Simulation summary

wurtzite ZnO [P63mc], +1% uniaxial strain along [0001] by DFT-PBEsol (remark: doubtful) => mean electronic dielectric constant ε∞ 5.862; vs expt.: unstrained ZnO (wurtzite, P63mc): electronic permittivity 3.75
ordered MoSe₁.₅Te₀.₅ [P3m1], biaxial ε∥ = +1.2%, (0001) plane by PBE+D3(BJ) (remark: doubtful) => mean electronic dielectric constant ε∞ 15.71, mean long-wavelength refractive index 3.963